1. SnPb2SrTe4 [P4/mmm]: PBEsol elastic Debye temperature 190.0 K
2. Ag5Ir [Cmmm]: PBEsol elastic Debye temperature 235.9 K
3. Ca2SrAs2 [P-3m1]: r²SCAN elastic Debye temperature 274.3 K
4. K3F2Cl [P-3m1]: WC elastic Debye temperature 297.8 K
5. MoV2Nb2Ta [Cmmm]: PBEsol elastic Debye temperature 316.2 K
6. La2PtTe [R-3m]: HSE06 elastic Debye temperature 178.2 K
7. In5AsSb4 [Cm]: PBEsol elastic Debye temperature 201.4 K
8. SrMgAuAg [R3m]: PBEsol elastic Debye temperature 200.6 K
9. Zn2SeTe [I-42d]: Stillinger-Weber (force field) elastic Debye temperature 273.3 K
10. AgScS2 [P-42_1m]: PBEsol elastic Debye temperature 348.6 K
11. TiAg2MgSe4 [I-4]: PBEsol elastic Debye temperature 161.4 K
12. Zn4CdTe5 [R3m]: PBEsol elastic Debye temperature 207.7 K
13. Ni2BaSi [Pmmn]: PBEsol elastic Debye temperature 252.3 K
14. GaPdSc [P-6m2]: HSE06 elastic Debye temperature 320.1 K
15. SnAgBaNaS4 [I-4]: PBEsol elastic Debye temperature 212.4 K
16. PdRuHf2 [Fm-3m]: PBEsol elastic Debye temperature 221.4 K
17. Ag2GaAlSe4 [I-4]: PBEsol elastic Debye temperature 213.3 K
18. LuSbO4 [C2/m]: PBEsol elastic Debye temperature 344.4 K
19. Zn4SSe2Te [P-4m2]: PBEsol elastic Debye temperature 272.1 K
20. Pb5STe4 [C2/m]: PBEsol elastic Debye temperature 189.5 K
21. Al2CO [R-3m]: PBEsol elastic Debye temperature 937.7 K
22. ZnMo2 [P-3m1]: PBEsol elastic Debye temperature 366.8 K
23. RuPSe [P2_1/c]: r²SCAN elastic Debye temperature 517.2 K
24. AlIn3As2Sb2 [Fmm2]: PBEsol elastic Debye temperature 231.9 K
25. Ga2BiLaO6 [R3]: PBEsol elastic Debye temperature 436.9 K
26. BaAs [C2/m]: PBEsol elastic Debye temperature 191.4 K, mean Fermi velocity 2.348 10⁵ m/s
27. Sr6Te5Se [C2/m]: PET-OMAD-S (machine-learned potential) elastic Debye temperature 210.5 K
28. Al2Ga2B3P7 [Imm2]: SevenNet-0 (machine-learned potential) elastic Debye temperature 430.1 K
29. GaInSe2 [P-1]: PBEsol elastic Debye temperature 150.1 K
30. BAl4As4Sb [Imm2]: PET-OMAD-S (machine-learned potential) elastic Debye temperature 353.9 K
31. W2NbCN2 [Imm2]: PBEsol elastic Debye temperature 516.6 K
32. GaInSc2N4 [P2/m]: r²SCAN elastic Debye temperature 626.6 K